Simulation summary

Q: What does DD-PBE0 on HSE06 geometries give for a complex of a H interstitial and Hf at the Y position (H(i)–Hf(Y)) in cubic Y2O3 (charge -1, spin 1/2, on the Y site with 6 O at a mean 2.28 Å, about C1 symmetry, nucleus: Y with 6 O at 2.24 to 2.39 Å, 3.81 Å from the atom with the most spin)?
A: The net unpaired spin inside the atomic Voronoi polyhedron is 0.131 electrons.

Q: What does DD-PBE0 on HSE06 geometries give for Mo on Ti's site in tetragonal SrTiO3 (I4/mcm) (charge 0, spin 1, about C4h symmetry, nucleus: Mo with 6 O at 1.96 to 2.02 Å, part of the defect and with the most spin) (remark: some of the distortion may be the host's own)?
A: The net unpaired spin inside the atomic Voronoi polyhedron is 1.227 electrons.

Q: What does hybrid DFT (HSE06) give for a complex of the C self-interstitial and Ti at the Si position (C(i)–Ti(Si)) in 4H-SiC (P6_3mc, hexagonal) (4H polytype, charge -1, spin 1/2, on the quasi-cubic site of Si, about Cs symmetry, nucleus: Si with 4 C at 1.84 to 1.91 Å, 4.39 Å from the atom with the most spin, mean of 2 alike)?
A: The net unpaired spin inside the atomic Voronoi polyhedron is 0.006 electrons, the s contribution to the site's PAW-sphere spin magnetisation is 0.002 electrons, the p-orbital spin population in the atom's PAW sphere is 0.003 electrons and the integrated d spin density inside the atomic PAW sphere is 0.001 electrons.

Q: What does r2SCAN on HSE06 geometries give for a complex of an O vacancy defect and W at the Hf position (Vac(O)–W(Hf)) in m-HfO2 (charge 0, spin 1, on the O site with 4 Hf at a mean 2.20 Å, about C1 symmetry, nucleus: Hf with 6 O at 2.02 to 2.24 Å, 3.36 Å from the atom with the most spin)?
A: The net unpaired spin inside the atomic Voronoi polyhedron is -0.008 electrons.

Task: estimate the r2SCAN on HSE06 geometries result for a complex of a substitutional S dopant and a substitutional Pt dopant (S(Si)–Pt(Si)) in c-Si (charge +1, spin 1/2, about C1 symmetry, nucleus: Si with 1 Pt at 2.33 Å and 3 Si at 2.34 to 2.41 Å, 2.33 Å from the atom with the most spin).
Answer: net unpaired spin inside the atomic Voronoi polyhedron 0.075 electrons

Q: What does DD-PBE0 on HSE06 geometries give for a complex of W at the Hf position and La at the Zr position (W(Hf)–La(Zr)) in ordered Hf0.5Zr0.5O2 (Pc, monoclinic) (polar orthorhombic phase, Hf and Zr in alternate (001) planes, charge 0, spin 1/2, about C1 symmetry, nucleus: W with 7 O at 1.85 to 2.28 Å, part of the defect and with the most spin)?
A: The net unpaired spin inside the atomic Voronoi polyhedron is 0.747 electrons.

Task: estimate the hybrid DFT (HSE06) result for a complex of the O self-interstitial and Mo at the In position (O(i)–Mo(In)) in bixbyite In2O3 (Ia-3, cubic) (charge 0, spin 1/2, on the In site with 6 O at a mean 2.19 Å, about C1 symmetry, nucleus: Mo with 7 O at 1.80 to 2.38 Å, part of the defect and with the most spin).
Answer: net unpaired spin inside the atomic Voronoi polyhedron 0.832 electrons, s contribution to the site's PAW-sphere spin magnetisation 0.003 electrons, integrated d spin density inside the atomic PAW sphere 0.772 electrons and f-orbital spin population in the atom's PAW sphere 0.001 electrons

Q: What does hybrid DFT (HSE06) give for a complex of Li at the Zn position and Hf at the In position (Li(Zn)–Hf(In)) in InGaZnO4 (P2/m, monoclinic) (Ga and Zn ordered in rows, charge +1, spin 1/2, on the In site with 6 O at a mean 2.19 Å, about C1 symmetry, nucleus: Hf with 7 O at 2.05 to 2.36 Å, part of the defect, 4.34 Å from the atom with the most spin)?
A: The net unpaired spin inside the atomic Voronoi polyhedron is 0.000 electrons.